DFT results

one Sb atom on free-standing monolayer 1H-MoS2 with two neighbouring S vacancies in the upper face, where it lands from below; r2SCAN+rVV10; QB(Sb) 0.48 e; Hirshfeld-partitioned spin magnetization on Sb 1.60 μB; total spin moment M_tot 1 μB; d_min(Sb–S) 2.45 Å
AlP in F-43m, Sb on Al's site at the intrinsic stacking fault on (111), charge 0; r2SCAN (VASP); Bader charge of Sb at the site nearest the fault plane 0.8 e; d_min(Sb–P) at the site closest to the fault plane 2.647 Å; off-center displacement of Sb at the site closest to the fault plane 0.06 Å; antimony Bader net charge away from the fault (bulk-like site) 0.7 e; shortest Sb–P bond length far from the fault 2.651 Å; off-center displacement of Sb far from the fault 0.03 Å
single Sb atom on suspended graphene with a hexavacancy (one C6 ring missing) whose 6 rim atoms are each saturated with one F, where it lands; r2SCAN+rVV10; QB(Sb) 0.03 e; Hirshfeld-partitioned spin magnetization on Sb 2.92 μB; total spin moment M_tot 3 μB; d_min(Sb–F) 3.65 Å
cadmium sulphide (CdS) in P6₃mc, Sb substituting for S at the I2 intrinsic stacking fault on (0001), charge -1; r2SCAN; Bader charge of Sb at the site nearest the fault plane -0.53 e; distance between antimony and its closest atom, for Sb on the site nearest the fault plane 2.68 Å; antimony Bader net charge away from the fault (bulk-like site) -0.55 e; nearest-neighbor distance of Sb far from the fault 2.681 Å